Relaxed structures from a DFT study of S on P's site at the P core of the Lomer edge dislocation in GaP (F-43m)

They can include metastable forms and reference structures, such as a clean host or a free molecule. Learned potentials proposed many of the starting structures, and made any amorphous part.

The defect in the dipole's cell (Ga280P279S, charge +1), relaxed in r2SCAN:
560
Lattice="19.1433 -19.3605 -1.9294 19.1434 19.3605 1.9258 0 0 15.4207" pbc="T T T"
Ga 19.584 -6.163 -0.082
Ga 19.169 -17.307 -0.002
P 17.364 -15.872 -0.003
P 21.184 -15.923 -0.003
Ga 19.655 -11.793 -0.001
Ga 23.505 -11.814 -0.001
Ga 15.903 -11.672 0.001
Ga 12.144 -11.506 -0.001
P 25.494 -10.458 -0.004
P 21.585 -10.395 -0.016
P 10.207 -10.253 -0.001
P 14.078 -10.258 -0.002
P 17.833 -10.336 -0.011
Ga 8.292 -6.413 -0.001
Ga 12.113 -6.413 -0.003
Ga 15.857 -6.309 -0.015
Ga 23.459 -6.209 -0.014
Ga 27.382 -6.128 -0.004
Ga 31.324 -6.13 -0.003
P 10.204 -5.158 -0.001
P 6.458 -5.023 -0.001
P 13.949 -5.021 -0.002
P 17.641 -4.835 0.003
P 21.476 -4.826 0.01
P 25.356 -4.77 -0.002
P 33.346 -4.773 -0.003
P 29.351 -4.658 -0.003
Ga 8.994 -1.189 -0.001
Ga 11.415 -1.187 -0.001
Ga 5.324 -0.792 0
Ga 15.086 -0.785 -0.003
Ga 1.468 -0.717 0
Ga 18.942 -0.703 -0.005
Ga 22.828 -0.664 -0.003
Ga 35.869 -0.673 -0.003
Ga 26.781 -0.574 -0.003
Ga 31.918 -0.578 -0.003
P 18.786 -18.65 1.926
Ga 21.4 -14.563 1.925
Ga 17.578 -14.518 1.926
P 19.543 -13.15 1.926
P 23.406 -13.205 1.925
P 15.839 -12.996 1.926
Ga 21.674 -9.064 1.925
Ga 10.207 -8.963 1.927
Ga 14.067 -8.97 1.926
Ga 17.764 -9.038 1.925
Ga 25.492 -9.035 1.925
P 8.274 -7.703 1.927
P 12.145 -7.701 1.926
P 15.952 -7.609 1.925
S 19.69 -7.59 1.925
P 23.526 -7.603 1.925
P 27.414 -7.565 1.925
Ga 10.205 -3.879 1.927
Ga 6.575 -3.715 1.927
Ga 13.832 -3.713 1.926
Ga 17.461 -3.462 1.925
Ga 21.278 -3.431 1.926
Ga 25.224 -3.37 1.925
Ga 33.478 -3.376 1.925
Ga 29.352 -3.226 1.925
P 8.449 -2.426 1.926
P 11.96 -2.426 1.927
P 4.917 -2.128 1.927
P 15.49 -2.126 1.925
P 19.282 -2.055 1.926
P 23.144 -2.03 1.925
P 35.556 -2.035 1.924
P 27.151 -1.927 1.925
P 31.548 -1.93 1.924
Ga 7.861 1.83 1.927
Ga 12.557 1.833 1.926
Ga 3.887 2.009 1.927
Ga 16.529 2.017 1.926
Ga 20.388 2.064 1.925
Ga 24.174 2.121 1.925
Ga 34.524 2.114 1.924
Ga 27.701 2.576 1.925
Ga 31.001 2.574 1.925
P 10.21 2.983 1.926
P 5.99 3.329 1.927
P 14.426 3.33 1.926
P 18.374 3.442 1.926
P 22.193 3.493 1.926
P 25.758 3.771 1.925
P 32.945 3.77 1.925
P 29.352 4.121 1.925
Ga 8.276 7.41 1.927
Ga 12.15 7.413 1.926
Ga 16.067 7.554 1.926
Ga 19.903 7.589 1.926
Ga 23.65 7.691 1.925
Ga 27.411 7.854 1.925
P 10.209 8.88 1.926
P 14.067 8.902 1.926
P 17.966 8.971 1.926
P 21.738 9.024 1.925
P 25.481 9.1 1.925
Ga 16.109 13.149 1.926
Ga 19.965 13.138 1.926
Ga 23.685 13.051 1.925
P 18.089 14.532 1.926
P 21.899 14.52 1.926
P 17.641 -4.836 3.847
P 21.476 -4.827 3.841
Ga 19.169 -17.307 3.854
P 17.364 -15.872 3.854
P 21.184 -15.923 3.854
Ga 19.655 -11.792 3.852
Ga 23.505 -11.814 3.852
Ga 15.903 -11.671 3.851
Ga 12.144 -11.506 3.853
P 25.494 -10.459 3.854
P 21.586 -10.394 3.865
P 10.207 -10.253 3.854
P 14.078 -10.258 3.854
P 17.832 -10.336 3.862
Ga 8.292 -6.413 3.854
Ga 12.113 -6.413 3.855
Ga 15.857 -6.31 3.866
Ga 19.583 -6.165 3.929
Ga 23.459 -6.209 3.864
Ga 27.382 -6.129 3.854
Ga 31.324 -6.13 3.853
P 10.204 -5.158 3.854
P 6.458 -5.023 3.854
P 13.949 -5.021 3.854
P 25.356 -4.77 3.852
P 33.346 -4.773 3.852
P 29.35 -4.659 3.852
Ga 8.994 -1.189 3.854
Ga 11.415 -1.187 3.854
Ga 5.324 -0.792 3.855
Ga 15.086 -0.785 3.855
Ga 1.468 -0.717 3.855
Ga 18.942 -0.703 3.856
Ga 22.828 -0.664 3.854
Ga 35.869 -0.674 3.852
Ga 26.781 -0.574 3.853
Ga 31.917 -0.578 3.852
P 7.425 0.516 3.854
P 12.988 0.515 3.854
P 3.518 0.665 3.855
P 16.893 0.668 3.853
P 20.77 0.716 3.853
P 24.656 0.785 3.853
P 34.043 0.782 3.852
P 28.231 1.294 3.852
P 30.471 1.293 3.852
Ga 10.213 4.448 3.854
Ga 6.157 4.709 3.854
Ga 14.266 4.714 3.854
Ga 18.163 4.809 3.854
Ga 21.975 4.854 3.853
Ga 25.659 5.093 3.853
Ga 33.04 5.091 3.852
Ga 29.35 5.368 3.852
P 8.25 5.967 3.854
P 12.169 5.968 3.854
P 16.153 6.158 3.854
P 20.016 6.221 3.853
P 23.722 6.366 3.853
P 27.418 6.572 3.853
P 31.285 6.573 3.852
Ga 10.21 10.322 3.854
Ga 14.075 10.333 3.854
Ga 17.961 10.361 3.854
Ga 21.735 10.364 3.853
Ga 25.49 10.393 3.853
P 16.027 11.746 3.854
P 23.611 11.736 3.853
P 12.139 11.795 3.854
P 19.868 11.769 3.853
Ga 18.272 15.906 3.854
Ga 22.092 15.876 3.853
P 20.272 17.295 3.853
P 18.787 -18.65 5.781
Ga 21.398 -14.558 5.781
Ga 17.581 -14.513 5.781
P 23.405 -13.201 5.781
P 19.543 -13.144 5.784
P 15.84 -12.993 5.78
Ga 10.202 -8.964 5.782
Ga 14.059 -8.969 5.785
Ga 17.81 -8.996 5.792
Ga 21.612 -8.996 5.79
Ga 25.494 -9.028 5.783
P 8.271 -7.703 5.782
P 12.137 -7.703 5.782
P 15.94 -7.625 5.787
P 19.688 -7.603 5.783
P 23.537 -7.613 5.785
P 27.421 -7.565 5.781
Ga 10.204 -3.879 5.782
Ga 6.575 -3.715 5.782
Ga 13.832 -3.713 5.784
Ga 17.461 -3.473 5.79
Ga 21.28 -3.445 5.786
Ga 25.224 -3.371 5.782
Ga 33.478 -3.376 5.78
Ga 29.352 -3.226 5.78
P 8.449 -2.426 5.781
P 11.96 -2.426 5.782
P 4.917 -2.128 5.782
P 15.492 -2.128 5.78
P 19.282 -2.062 5.78
P 23.142 -2.035 5.777
P 35.556 -2.035 5.779
P 27.151 -1.928 5.78
P 31.548 -1.93 5.78
Ga 7.861 1.83 5.782
Ga 12.557 1.833 5.782
Ga 3.887 2.009 5.783
Ga 16.529 2.016 5.782
Ga 20.388 2.063 5.782
Ga 24.174 2.12 5.781
Ga 34.524 2.114 5.779
Ga 27.701 2.575 5.78
Ga 31.001 2.574 5.78
P 10.21 2.983 5.782
P 5.99 3.329 5.782
P 14.426 3.33 5.782
P 18.374 3.441 5.781
P 22.193 3.493 5.781
P 25.758 3.771 5.78
P 32.945 3.77 5.779
P 29.352 4.121 5.78
Ga 8.276 7.41 5.782
Ga 12.15 7.413 5.782
Ga 16.067 7.554 5.782
Ga 19.903 7.589 5.781
Ga 23.65 7.691 5.78
Ga 27.411 7.854 5.78
P 10.209 8.88 5.782
P 14.067 8.902 5.782
P 17.966 8.971 5.781
P 21.738 9.024 5.78
P 25.481 9.1 5.78
Ga 16.109 13.149 5.782
Ga 19.965 13.138 5.781
Ga 23.685 13.051 5.78
P 18.089 14.532 5.781
P 21.899 14.52 5.781
Ga 19.169 -17.305 7.708
P 17.365 -15.87 7.709
P 21.184 -15.921 7.709
Ga 19.656 -11.774 7.709
Ga 23.498 -11.806 7.709
Ga 15.903 -11.671 7.71
Ga 12.142 -11.507 7.71
P 25.495 -10.458 7.709
P 21.593 -10.389 7.71
P 10.205 -10.254 7.709
P 14.075 -10.261 7.71
P 17.819 -10.339 7.711
Ga 8.292 -6.413 7.71
Ga 12.113 -6.412 7.71
Ga 15.864 -6.305 7.714
Ga 19.589 -6.211 7.714
Ga 23.454 -6.204 7.712
Ga 27.383 -6.127 7.709
Ga 31.325 -6.129 7.708
P 10.204 -5.158 7.71
P 6.458 -5.022 7.71
P 13.95 -5.022 7.71
P 17.653 -4.839 7.709
P 21.469 -4.827 7.708
P 25.357 -4.77 7.708
P 33.347 -4.773 7.707
P 29.352 -4.658 7.708
Ga 8.994 -1.189 7.709
Ga 11.415 -1.187 7.71
Ga 5.323 -0.792 7.71
Ga 15.087 -0.787 7.71
Ga 1.468 -0.717 7.71
Ga 18.943 -0.708 7.71
Ga 22.828 -0.668 7.708
Ga 35.87 -0.673 7.707
Ga 26.781 -0.574 7.708
Ga 31.918 -0.578 7.707
P 7.424 0.516 7.71
P 12.988 0.515 7.709
P 3.518 0.665 7.711
P 16.894 0.667 7.708
P 20.769 0.714 7.708
P 24.655 0.783 7.707
P 34.044 0.783 7.707
P 28.231 1.294 7.707
P 30.471 1.294 7.707
Ga 10.212 4.449 7.709
Ga 6.155 4.712 7.709
Ga 14.266 4.714 7.709
Ga 18.163 4.809 7.709
Ga 21.975 4.854 7.709
Ga 25.659 5.093 7.708
Ga 33.042 5.093 7.706
Ga 29.35 5.367 7.707
P 8.249 5.968 7.71
P 12.169 5.968 7.709
P 16.153 6.158 7.709
P 20.016 6.221 7.708
P 23.722 6.366 7.708
P 27.418 6.572 7.708
P 31.284 6.573 7.707
Ga 10.213 10.324 7.71
Ga 14.077 10.333 7.709
Ga 17.961 10.361 7.709
Ga 21.734 10.364 7.708
Ga 25.488 10.393 7.708
P 16.028 11.746 7.709
P 23.61 11.736 7.708
P 12.142 11.795 7.709
P 19.868 11.769 7.709
Ga 18.272 15.906 7.709
Ga 22.092 15.876 7.708
P 20.272 17.295 7.709
P 18.787 -18.648 9.636
Ga 21.398 -14.555 9.636
Ga 17.582 -14.51 9.636
P 23.407 -13.202 9.635
P 19.544 -13.141 9.636
P 15.836 -12.996 9.636
Ga 10.202 -8.964 9.637
Ga 14.062 -8.967 9.636
Ga 17.819 -8.995 9.636
Ga 21.602 -8.995 9.635
Ga 25.49 -9.025 9.635
P 8.27 -7.703 9.637
P 12.137 -7.704 9.636
P 15.943 -7.626 9.636
P 19.688 -7.592 9.636
P 23.533 -7.613 9.635
P 27.42 -7.564 9.635
Ga 10.204 -3.878 9.637
Ga 6.575 -3.715 9.637
Ga 13.832 -3.712 9.637
Ga 17.46 -3.475 9.636
Ga 21.282 -3.446 9.636
Ga 25.225 -3.369 9.635
Ga 33.479 -3.375 9.635
Ga 29.353 -3.225 9.635
P 8.448 -2.426 9.637
P 11.96 -2.425 9.637
P 4.916 -2.127 9.638
P 15.492 -2.127 9.636
P 19.282 -2.063 9.636
P 23.143 -2.032 9.636
P 35.556 -2.034 9.635
P 27.152 -1.927 9.635
P 31.549 -1.93 9.635
Ga 7.86 1.831 9.637
Ga 12.557 1.833 9.636
Ga 3.886 2.011 9.638
Ga 16.529 2.015 9.636
Ga 20.388 2.061 9.636
Ga 24.173 2.118 9.636
Ga 34.525 2.116 9.634
Ga 27.701 2.575 9.635
Ga 31.001 2.575 9.634
P 10.209 2.983 9.637
P 5.989 3.331 9.637
P 14.426 3.33 9.637
P 18.374 3.44 9.636
P 22.193 3.492 9.636
P 25.757 3.769 9.635
P 32.945 3.772 9.634
P 29.351 4.121 9.635
Ga 8.274 7.412 9.637
Ga 12.15 7.413 9.637
Ga 16.067 7.554 9.636
Ga 19.903 7.589 9.636
Ga 23.649 7.691 9.635
Ga 27.409 7.854 9.635
P 10.21 8.88 9.637
P 14.068 8.902 9.637
P 17.966 8.971 9.636
P 21.738 9.024 9.636
P 25.48 9.1 9.635
Ga 16.11 13.149 9.637
Ga 19.965 13.138 9.636
Ga 23.685 13.051 9.636
P 18.089 14.532 9.636
P 21.899 14.52 9.636
Ga 19.169 -17.305 11.564
P 17.365 -15.87 11.563
P 21.184 -15.921 11.563
Ga 19.657 -11.774 11.562
Ga 23.498 -11.806 11.562
Ga 15.903 -11.671 11.563
Ga 12.142 -11.507 11.563
P 25.495 -10.458 11.562
P 21.593 -10.389 11.561
P 10.205 -10.254 11.564
P 14.075 -10.261 11.562
P 17.819 -10.339 11.561
Ga 8.292 -6.413 11.564
Ga 12.113 -6.413 11.563
Ga 15.863 -6.305 11.558
Ga 19.589 -6.21 11.557
Ga 23.454 -6.204 11.558
Ga 27.383 -6.127 11.562
Ga 31.325 -6.129 11.562
P 10.204 -5.158 11.564
P 6.457 -5.022 11.565
P 13.95 -5.022 11.563
P 17.652 -4.839 11.562
P 21.469 -4.827 11.564
P 25.357 -4.77 11.562
P 33.347 -4.773 11.563
P 29.352 -4.658 11.562
Ga 8.993 -1.188 11.565
Ga 11.414 -1.186 11.564
Ga 5.323 -0.791 11.565
Ga 15.087 -0.786 11.562
Ga 1.468 -0.716 11.565
Ga 18.942 -0.708 11.562
Ga 22.828 -0.668 11.563
Ga 35.87 -0.672 11.562
Ga 26.782 -0.574 11.563
Ga 31.918 -0.577 11.563
P 7.424 0.517 11.565
P 12.988 0.515 11.564
P 3.518 0.666 11.566
P 16.893 0.667 11.564
P 20.769 0.714 11.564
P 24.655 0.783 11.565
P 34.044 0.784 11.562
P 28.232 1.295 11.563
P 30.472 1.295 11.563
Ga 10.212 4.449 11.564
Ga 6.155 4.713 11.565
Ga 14.266 4.714 11.564
Ga 18.163 4.809 11.563
Ga 21.975 4.854 11.563
Ga 25.658 5.092 11.562
Ga 33.04 5.092 11.562
Ga 29.349 5.367 11.562
P 8.25 5.968 11.565
P 12.169 5.968 11.564
P 16.153 6.158 11.564
P 20.016 6.221 11.563
P 23.722 6.365 11.563
P 27.417 6.571 11.563
P 31.283 6.571 11.562
Ga 10.212 10.324 11.564
Ga 14.077 10.333 11.564
Ga 17.961 10.361 11.564
Ga 21.734 10.364 11.563
Ga 25.488 10.393 11.563
P 16.028 11.746 11.564
P 23.61 11.736 11.563
P 12.142 11.795 11.564
P 19.868 11.769 11.564
Ga 18.273 15.906 11.564
Ga 22.092 15.876 11.564
P 20.272 17.295 11.564
P 18.787 -18.65 13.491
Ga 21.398 -14.558 13.491
Ga 17.581 -14.513 13.491
P 23.405 -13.201 13.49
P 19.543 -13.144 13.488
P 15.84 -12.992 13.493
Ga 10.202 -8.964 13.491
Ga 14.059 -8.969 13.488
Ga 17.809 -8.996 13.48
Ga 21.612 -8.997 13.481
Ga 25.494 -9.028 13.487
P 8.271 -7.703 13.492
P 12.137 -7.703 13.491
P 15.94 -7.625 13.485
P 19.688 -7.604 13.488
P 23.537 -7.613 13.486
P 27.42 -7.565 13.49
Ga 10.204 -3.879 13.492
Ga 6.575 -3.715 13.492
Ga 13.832 -3.713 13.489
Ga 17.46 -3.472 13.481
Ga 21.28 -3.445 13.485
Ga 25.224 -3.371 13.489
Ga 33.479 -3.375 13.49
Ga 29.352 -3.226 13.49
P 8.449 -2.426 13.492
P 11.96 -2.425 13.492
P 4.916 -2.128 13.493
P 15.491 -2.127 13.492
P 19.282 -2.062 13.492
P 23.142 -2.034 13.494
P 35.556 -2.035 13.49
P 27.151 -1.927 13.491
P 31.548 -1.93 13.49
Ga 7.86 1.831 13.493
Ga 12.557 1.833 13.491
Ga 3.886 2.011 13.493
Ga 16.529 2.017 13.49
Ga 20.388 2.063 13.49
Ga 24.174 2.12 13.491
Ga 34.526 2.116 13.49
Ga 27.702 2.576 13.49
Ga 31.001 2.575 13.491
P 10.21 2.984 13.492
P 5.989 3.331 13.493
P 14.426 3.33 13.492
P 18.374 3.441 13.491
P 22.193 3.493 13.491
P 25.758 3.771 13.491
P 32.946 3.772 13.491
P 29.352 4.121 13.491
Ga 8.274 7.412 13.492
Ga 12.15 7.413 13.492
Ga 16.067 7.554 13.491
Ga 19.903 7.589 13.491
Ga 23.649 7.691 13.49
Ga 27.41 7.854 13.49
P 10.21 8.88 13.492
P 14.068 8.902 13.492
P 17.966 8.971 13.492
P 21.738 9.024 13.491
P 25.48 9.1 13.491
Ga 16.11 13.15 13.492
Ga 19.965 13.138 13.491
Ga 23.685 13.051 13.491
P 18.089 14.532 13.492
P 21.899 14.52 13.491
P 7.424 0.516 15.42
P 12.987 0.516 15.419
P 3.518 0.665 15.42
P 16.893 0.668 15.418
P 20.77 0.716 15.418
P 24.656 0.786 15.419
P 34.044 0.783 15.417
P 28.231 1.295 15.418
P 30.471 1.294 15.418
Ga 10.212 4.449 15.42
Ga 6.155 4.712 15.421
Ga 14.266 4.714 15.419
Ga 18.163 4.81 15.419
Ga 21.975 4.854 15.419
Ga 25.659 5.093 15.418
Ga 33.042 5.094 15.419
Ga 29.35 5.368 15.418
P 8.249 5.968 15.419
P 12.169 5.968 15.42
P 16.153 6.158 15.419
P 20.016 6.221 15.419
P 23.722 6.366 15.418
P 27.418 6.572 15.418
P 31.285 6.573 15.418
Ga 10.212 10.324 15.419
Ga 14.077 10.333 15.419
Ga 17.961 10.361 15.419
Ga 21.734 10.364 15.418
Ga 25.488 10.393 15.418
P 16.028 11.746 15.419
P 23.61 11.736 15.418
P 12.142 11.795 15.419
P 19.868 11.769 15.419
Ga 18.272 15.906 15.419
Ga 22.092 15.876 15.419
P 20.272 17.295 15.419
